Simulation summary

Compound, Symmetry, Method, Remark, Result
monoclinic IrCdSr2O6, "P2_1/c, #14", DFT (r2SCAN), -, maximum local magnetic moment 1.18 μ_B; Js 0.00 T; magnetic energy difference ΔE = E_other − EFM (lowest-energy other order) -15 meV per magnetic atom
tetragonal NiCo3Y2Ge4, "P-4m2, #115", DFT (r2SCAN), -, maximum local magnetic moment 1.39 μ_B; Js 0.00 T; Fermi-level spin polarization magnitude 0.00 %
O1-CoO2, P-3m1, r2SCAN+U+rVV10, the magnetic order is undecided, maximum local magnetic moment 1.04 μ_B; Js 0.00 T
hexagonal Mo7Ti2KS18, "P-6m2, #187", DFT (r2SCAN), the magnetic order is undecided, maximum local magnetic moment 0.10 μ_B; Js 0.01 T; Fermi-level spin polarization magnitude 13 %; magnetic energy difference ΔE = E_other − EFM (lowest-energy other order) 1 meV per magnetic atom
orthorhombic VK2O3, "Cmce, #64", DFT (r2SCAN), -, maximum local magnetic moment 0.60 μ_B; Js 0.00 T; magnetic energy difference ΔE = E_other − EFM (lowest-energy other order) -54 meV per magnetic atom
orthorhombic Cr8Sr5RbP8, "Amm2, #38", r2SCAN+rVV10, -, maximum local magnetic moment 2.84 μ_B; Js 0.00 T; Fermi-level spin polarization magnitude 0.00 %; magnetic energy difference ΔE = E_other − EFM (lowest-energy other order) -186 meV per magnetic atom
trigonal Ta4Mn5O15, "P3c1, #158", hybrid DFT (HSE06), -, maximum local magnetic moment 4.23 μ_B; Js 0.00 T; magnetic energy difference ΔE = E_other − EFM (lowest-energy other order) -32 meV per magnetic atom
monoclinic ScCuLa2O6, "P2_1/c, #14", DFT (r2SCAN), -, maximum local magnetic moment 1.03 μ_B; Js 0.00 T; magnetic energy difference ΔE = E_other − EFM (lowest-energy other order) -18 meV per magnetic atom
hexagonal Co3Ti2Si, "P6_3/mmc, #194", DFT (r2SCAN), the magnetic order is undecided, maximum local magnetic moment 0.08 μ_B; Js 0.02 T; Fermi-level spin polarization magnitude 8 %; magnetic energy difference ΔE = E_other − EFM (lowest-energy other order) 0.0 meV per magnetic atom
orthorhombic CoMg4LiF12, "P2_12_12, #18", DFT (r2SCAN), the magnetic order is undecided, maximum local magnetic moment 3.12 μ_B; Js 0.24 T; magnetic energy difference ΔE = E_other − EFM (lowest-energy other order) -0.5 meV per magnetic atom
orthorhombic VMg2O5, "Pnnm, #58", r2SCAN+U, the magnetic order is undecided, maximum local magnetic moment 0.75 μ_B; Js 0.11 T; magnetic energy difference ΔE = E_other − EFM (lowest-energy other order) 0.0 meV per magnetic atom
monoclinic V4Mg2O9, "C2/c, #15", DFT (r2SCAN), -, maximum local magnetic moment 1.19 μ_B; Js 0.47 T; Fermi-level spin polarization magnitude 100 %; magnetic energy difference ΔE = E_other − EFM (lowest-energy other order) 19 meV per magnetic atom
monoclinic Co5CuLi8KSi5O20, "Cc, #9", r2SCAN+U, -, maximum local magnetic moment 2.52 μ_B; Js 0.00 T; magnetic energy difference ΔE = E_other − EFM (lowest-energy other order) -4 meV per magnetic atom
rhombohedral CrCsGeSeS3, "R-3, #148", DFT (r2SCAN), -, maximum local magnetic moment 2.70 μ_B; Js 0.00 T; magnetic energy difference ΔE = E_other − EFM (lowest-energy other order) -7 meV per magnetic atom
orthorhombic PtFeB, "Cmcm, #63", DFT (r2SCAN), the magnetic order is undecided, maximum local magnetic moment 2.56 μ_B; Js 0.00 T; Fermi-level spin polarization magnitude 0.00 %; magnetic energy difference ΔE = E_other − EFM (lowest-energy other order) -4 meV per magnetic atom
triclinic Mn11ScGe11O36B, "P1, #1", hybrid DFT (HSE06), the magnetic order is undecided, maximum local magnetic moment 4.26 μ_B; Js 0.08 T; magnetic energy difference ΔE = E_other − EFM (lowest-energy other order) -23 meV per magnetic atom
monoclinic Ni7BeSe15S, "Cm, #8", DFT (r2SCAN), -, maximum local magnetic moment 1.21 μ_B; Js 0.00 T
hexagonal NbSi2P4, "P6_3/mmc, #194", DFT (r2SCAN), -, maximum local magnetic moment 0.34 μ_B; Js 0.05 T; Fermi-level spin polarization magnitude 20 %; magnetic energy difference ΔE = E_other − EFM (lowest-energy other order) 12.5 meV per magnetic atom
Co3Ni2Te, P63/m, DFT (r2SCAN), -, maximum local magnetic moment 2.01 μ_B; Js 0.90 T; Fermi-level spin polarization magnitude 41 %; magnetic energy difference ΔE = E_other − EFM (lowest-energy other order) 44 meV per magnetic atom
tetragonal ZnCu4AgO8, "I-4m2, #119", DFT (r2SCAN), -, maximum local magnetic moment 0.93 μ_B; Js 0.00 T; Fermi-level spin polarization magnitude 0.00 %; magnetic energy difference ΔE = E_other − EFM (lowest-energy other order) -26 meV per magnetic atom
monoclinic V7La24BO48, "Pm, #6", r2SCAN+U, the magnetic order is undecided, maximum local magnetic moment 1.43 μ_B; Js 0.13 T; magnetic energy difference ΔE = E_other − EFM (lowest-energy other order) 0.0 meV per magnetic atom
monoclinic Nb4CoS9, "Cm, #8", r2SCAN+rVV10, -, maximum local magnetic moment 1.43 μ_B; Js 0.00 T; Fermi-level spin polarization magnitude 0.00 %; magnetic energy difference ΔE = E_other − EFM (lowest-energy other order) -5 meV per magnetic atom
Ti2Ir2Au2Al, I4/mmm, DFT (r2SCAN), the magnetic order is undecided, maximum local magnetic moment 0.50 μ_B; Js 0.00 T; Fermi-level spin polarization magnitude 0.00 %; magnetic energy difference ΔE = E_other − EFM (lowest-energy other order) -1 meV per magnetic atom
tetragonal Ga2Mn2CaC, "P4/mmm, #123", DFT (r2SCAN), -, maximum local magnetic moment 2.72 μ_B; Js 0.00 T; Fermi-level spin polarization magnitude 0.00 %; magnetic energy difference ΔE = E_other − EFM (lowest-energy other order) -18 meV per magnetic atom